First-principles data

F/Si(100)-(2×1) (1 ML, one F per dimer atom), C atom (in C2H5; bonded to 2 H and C, and to Si of the surface) of reacted AlEt3 (split into C4H10AlF (with F from the slab, on F) and C2H5 (on Si)), coverage 0.85 per nm² / PBEsol ΔSCF on r2SCAN+rVV10 geometries (remark: its lab check passed, but had no case like this; other products may be lower) / core-level C 1s binding energy (from the vacuum level of the adsorbate-free surface, calibrated to one measured line) 289.94 eV
CdI2-type HfS₂, Ag in an interstitial position (Agᵢ) / r2SCAN+rVV10 / Bader charge of the Ag atom (defect charge +1) 0.52 e
(Sr, Ta):HfO₂, antipolar orthorhombic Pbca, Sr/(all cations) = 6.25%, Ta/(all cations) = 12.5%, stress-free, one quasi-random Hf26Ta4Sr2O64 cell / r2SCAN+rVV10 (remark: not checked against measurements) / shortest edge of the pseudocubic cell 5.009 Å / middle edge of the pseudocubic cell 5.067 Å / longest edge of the pseudocubic cell 5.236 Å
amorphous GaZnO_x (Ga/Zn = 1/1), O atom (bonded to 2 Ga and 1 Zn; 2.86 Å from the defect) at interstitial H (charge -1; as H on metal; nearest metals Zn at 1.6 Å, Zn at 1.7 Å, Ga at 3.2 Å, Ga at 3.2 Å and Ga at 3.5 Å) / LAK on r2SCAN geometries (remark: such values missed their lab check; a learned potential made the glass; usually not the lowest form at this charge; includes a lasting rearrangement of the glass) / quadrupole coupling C_Q of ¹⁷O 5.34 MHz
anatase TiO2 (I41/amd) with Ce on 6.25% of the Ti sites (1.8×10²¹ cm⁻³), periodic array of neutral dopants, at the undoped r2SCAN lattice, no spin-orbit coupling / LAK on r2SCAN geometries (remark: not checked against measurements) / shift on doping of the lowest level into which the valence band edge splits -0.060 eV / spectral weight of the lowest level into which the valence band edge splits 19 % / shift on doping of the second-lowest level into which the valence band edge splits 0.039 eV / spectral weight of the second-lowest level into which the valence band edge splits 61 %
NbAl3 [I4/mmm], Sc migration by the vacancy mechanism, on Al's site, paired with a vacancy of Al / optB86b-vdW on r2SCAN geometries (remark: the same calculation in r2SCAN missed its lab check) / activation energy of diffusion at a fixed vacancy concentration 1.15 eV
AlN, Hf-O pair (HfAl–ON), charge +1, spin 1/2, about C1 symmetry, nucleus: Al with 4 N at 1.88 to 1.90 Å, 5.32 Å from the atom with the most spin / PBEsol on HSE06 geometries (remark: the isotropic part lacks core polarization) / isotropic ²⁷Al hyperfine coupling a 30.4 MHz / axial ²⁷Al hyperfine coupling b (A∥ = a + 2b) 1.63 MHz
rutile SnO2 [P42/mnm], In on Sn's site next to In on Sn's site, charge -1, spin 1/2, about Cs symmetry, nucleus: In with 6 O at 2.06 to 2.21 Å, part of the defect, 2.21 Å from the atom with the most spin / PBEsol on HSE06 geometries / quadrupole coupling eQVzz/h of ¹¹⁵In -86.5 MHz / net spin on the atom (in its Voronoi cell) -0.004 electrons
amorphous InGaZnO_x (In/Ga/Zn molar ratio 4/1/1), Ga atom (bonded to 4 O; 2.83 Å from the defect) at interstitial H (charge +1; as a hydroxyl; nearest metals In at 2.5 Å, In at 2.6 Å, In at 2.6 Å, In at 2.7 Å and Ga at 2.8 Å) / DFT (r2SCAN) (remark: such values missed their lab check; a learned potential made the glass) / quadrupole coupling C_Q of ⁷¹Ga -7.4 MHz / field-gradient asymmetry η 0.49
TiSi2 [Fddd], dissolved Sc, rich limits set by the pure elements or spontaneous vacancies, ignoring other compounds / RPBE on r2SCAN geometries (remark: the same calculation in r2SCAN missed its lab check; this route is in doubt) / equilibrium activation energy of diffusion by Ti vacancies, from its most stable site (Ti-rich) 7.81 eV / equilibrium activation energy of diffusion by Ti vacancies, from its most stable site (Si-rich) 5.83 eV
a-Ga₂O₃, reaction Ga-O + NH3 → Ga-NH2 + H-O of one molecule with one Ga-O bond, at one 1.88 Å bond picked as typical, with the attacked Ga bonded to 4 O, and the leaving O to 3 Ga at angles of 123° and 136° to the bond / rev-vdW-DF2 on r2SCAN+rVV10 geometries (remark: the same calculation in r2SCAN+rVV10 missed its lab check on reaction energies; a learned potential made the glass; other bonds change too; the search is unsure in glasses with a metal; the attacked bond doesn't fully break) / reaction energy (from the free gas and the empty glass, negative if favourable) 0.63 eV
gaseous Rh(iPr-amd)(C2H4), name: (N,N'-diisopropylacetamidinato)(ethylene)rhodium / B2GP-PLYP-D3(BJ)//ωB97X-D3(BJ) (remark: not checked against measurements) / adiabatic ionization energy 6.46 eV / vertical electron affinity 0.29 eV / adiabatic electron affinity 0.86 eV / anion vertical detachment energy 1.79 eV
cleavage of the Si–N bond of the silicon nitride cluster model SiF₃-NHSi(NH₂)₃ by HF in aqueous solution, 3 further explicit waters, etchant at 1 mol/L, associative path / ωB97M-V/SMD//B3LYP-D4 (remark: this method missed its lab check; another path, with a much lower barrier, may be taken instead; ωB97M-V's Si-N barriers are far below those from measured etch rates) / gas-phase electronic part of the Gibbs energy barrier at 25 °C 61.2 kJ/mol / continuum solvation part of the Gibbs energy barrier at 25 °C -10.3 kJ/mol / zero-point part of the Gibbs energy barrier at 25 °C -9.2 kJ/mol / thermal enthalpy part of the Gibbs energy barrier at 25 °C -6.2 kJ/mol / entropic (-TΔS) part of the Gibbs energy barrier at 25 °C 14.0 kJ/mol
rutile TiO₂, Mo atom occupying a Ti lattice site (MoTi), charge 0, spin 1, about C2h symmetry, nucleus: O with 2 Ti at 1.89 to 1.95 Å and 1 Mo at 2.05 Å, 2.05 Å from the atom with the most spin, mean of 2 alike / r2SCAN on HSE06 geometries (remark: in a test radical the isotropic part was over 25% off the all-electron value) / isotropic ¹⁷O hyperfine coupling a -1.36 MHz / axial ¹⁷O hyperfine coupling b (A∥ = a + 2b) 1.75 MHz
α-cristobalite SiO₂(101) surface with 4.9 single silanol groups per nm², band of the bend of OH bonded to Si (mixed with the Si-O stretch of OH bonded to Si; the 2nd highest in wavenumber of 3 such; one mode per cell) at the reacting site before the step Sn-O-H* + HfCl4 → Sn-O-HfCl3* + HCl (earlier: SnCl4 binds at O-H and loses Cl as HCl, then H2O replaces the grafted group's Cl with OH, releasing HCl (three times)), 1.6 nm² cell / r2SCAN+rVV10 (remark: not checked against measurements) / infrared intensity (per cell, field normal to the surface) 16 km/mol
amorphous InZnO_x (In/Zn = 1/1), O atom (bonded to 2 In and 2 Zn at 1.92 to 2.27 Å) (the lower in coupling of 2 such), defect-free, quenched sample 7 / DFT (r2SCAN) (remark: such values missed their lab check; a learned potential made the glass) / quadrupole coupling C_Q of ¹⁷O 1.82 MHz / field-gradient asymmetry η 0.34
GaP, Sn atom occupying a P lattice site (SnP), charge 0, spin 1/2, about C1 symmetry, nucleus: P with 4 Ga at 2.36 to 2.38 Å, 3.82 Å from the atom with the most spin / PBEsol on HSE06 geometries (remark: the isotropic part lacks core polarization; in a test radical the isotropic part was over 25% off the all-electron value) / isotropic ³¹P hyperfine coupling a 39.0 MHz / axial ³¹P hyperfine coupling b (A∥ = a + 2b) 20.3 MHz
cubic PtAl [P2₁3, No. 198], suspended (100)-oriented film, 1.22 nm in thickness,, 10 atomic layers, both faces Al/Pt-terminated and cut 0.92 Å above the next Al/Pt layer, with 4.2 Cl atoms/nm² adsorbed in an ordered layer on the top face, 300 K, current along the more conductive in-plane <100> axis / RPBE on rescaled r2SCAN geometries (remark: not checked against measurements) / ballistic conductance per width (Fermi level shifted by -0.2 eV) 5.80 G₀/nm / ballistic conductance per width (Fermi level shifted by -0.1 eV) 3.94 G₀/nm / ballistic conductance per width (Fermi level shifted by +0.1 eV) 4.84 G₀/nm / ballistic conductance per width (Fermi level shifted by +0.2 eV) 5.09 G₀/nm
theta-Al₂O₃, H in an interstitial position (Hᵢ), charge -1, Cs symmetry, local vibrational mode: the highest of 3, an asymmetric Al-H-Al stretch / PBEsol at r2SCAN's lattice / harmonic wavenumber 1978 cm-1
CH₄ adsorbate on hydroxylated monoclinic ZrO₂(-111) with surface densities of 2.3 nm⁻² terminal OH, 2.3 nm⁻² bridging OH and 2.3 nm⁻² H₂O, coverage 0.75 per nm², intact / rev-vdW-DF2//r2SCAN+rVV10 (remark: not checked against measurements) / adsorption energy (negative if bound) -0.18 eV
W_3 on clean Si₀.₅Ge₀.₅(100) p(2×2) (buckled-dimer reconstruction), lowest form found, including any reaction with the surface / rev-vdW-DF2 (remark: the same calculation in r2SCAN+rVV10 missed its lab check; may include a change of the surface itself; an atom lies within the surface; it reacts with the surface, and a lower structure may well be missing) / binding energy per atom against isolated adatoms (positive if bound) 1.40 eV / energy per atom relative to the bulk metal 1.48 eV / binding energy per atom against free atoms (positive if bound) 7.25 eV
amorphous InGaZnO_x (In/Ga/Zn molar ratio 2/3/1), O atom (bonded to 1 In, 2 Ga and 1 Zn; 2.59 Å from the defect) at interstitial H (charge +1; as a hydroxyl; nearest metals Zn at 2.3 Å, Zn at 2.4 Å, Ga at 2.4 Å, Ga at 2.5 Å and In at 3.0 Å) / LAK on r2SCAN geometries (remark: such values missed their lab check; a learned potential made the glass) / quadrupole coupling C_Q of ¹⁷O 1.77 MHz
amorphous InGaO_x (In/Ga = 1/2), O atom (bonded to 1 In and 2 Ga at 1.83 to 2.14 Å), defect-free, quenched sample 3 / HSE06 on r2SCAN geometries (remark: such values missed their lab check; a learned potential made the glass) / quadrupole coupling C_Q of ¹⁷O 5.04 MHz
P at the coincidence interface of Cu(111) with N-terminated wurtzite AlN(000-1), one solute atom per 0.72 nm², matched at 13:9 surface cells, rotated by 13.9°, AlN strained by -2.2% and -2.2% / DFT (r2SCAN) (remark: not checked against measurements; an idealized interface, with no sites tried inside the AlN; the cell's two interfaces act on each other across the thin layer) / segregation energy from a substitutional site in bulk Cu (negative if bound) (most stable site) -0.53 eV